Task: estimate the a search for surface states (r2SCAN) result for the indium aluminum phosphide InAlP2 (space group I-42d, tetragonal) (face: (1 0 2)).
Answer: calculated gap at the face 1.61 eV

Task: estimate the a search for surface states (r2SCAN) result for marcasite-type ruthenium diphosphide (space group Pnnm, orthorhombic) (face: (0 1 0)).
Answer: calculated gap at the face 0.24 eV